crystal & case & theory & remark & shift of the vacuum level from the unmodified surface (against the potential deep in the slab) [eV] \\
\hline
a rearranged form of bare monoclinic HfO2(001), after adsorbing 5.7 HF per nm² & 1.05 nm² cell & rev-vdW-DF2//r2SCAN+rVV10 & a rebuilt layer, which a real surface needn't reach & -0.36 \\
Cl-substituted α-quartz SiO$_2$(0001) (3.5 O nm⁻² removed from the clean siloxane surface, 2 Cl added per O removed) & 1.44 nm² cell & HSE06//r2SCAN+rVV10 & a rebuilt layer, which a real surface needn't reach & 0.24 \\